According to r2SCAN, vacancy-ordered double perovskite TiCs2I6 has a lowest Γ-point phonon frequency excluding acoustic modes (imaginary reported as negative) of 21.83 cm^-1.